DFT results

Crystal  Functional  Remark  Eth (thermochemical, 0 K) [eV]
gas-phase dissociative electron attachment e⁻ + IrCp(NMe3) → Ir(NMe3)⁻ (as loosely held pieces) + Cp  r2SCAN-D4//ωB97X-D3(BJ)  not checked against measurements  2.95